Computed values

formula; space group; system; functional; remark; result
KMgN3O6; R3; -; PBE0; -; calculated minimum direct band gap 5.379 eV
CsLiCd3O4; Cm; -; mBJ; -; calculated minimum direct band gap 2.391 eV
Ba6ZrSe5O3; Fmm2; -; HSE06 hybrid DFT; -; "calculated minimum direct band gap 2.813 eV; reciprocal of the direction-averaged inverse hole effective mass 1.409 m0"
Cd3ZnTe3S; Pmm2; +2% uniaxial strain along [001]; mBJ; -; calculated minimum direct band gap 1.514 eV
Zn3MoN4; I-42m; -; HSE06 hybrid DFT; -; calculated minimum direct band gap 3.032 eV
MgAgGaTe3; Cm; -; DFT (PBEsol); -; calculated minimum direct band gap 0.234 eV
Ba2AgAs; Fm-3m; -; PBEsol+SOC; doubtful: the gap is so narrow that the bands may be crossed or inverted; calculated minimum direct band gap 0.428 eV
AgTl3As2Se2; P-4m2; -; PBEsol0; doubtful: the run may have ended in a false, metastable or unconverged electronic or spin state; calculated minimum direct band gap 0.656 eV
CdBeZn2S4; P3m1; -; HSE06 hybrid DFT; -; calculated minimum direct band gap 2.951 eV
PdF4; Fdd2; -; HISS; -; calculated minimum direct band gap 3.977 eV
Cs3Rb2AuSb2; R-3m; -; N12; -; calculated minimum direct band gap 0.999 eV
Hg3Zn3S5Se; P3m1; -; r2SCAN meta-GGA; -; calculated minimum direct band gap 0.723 eV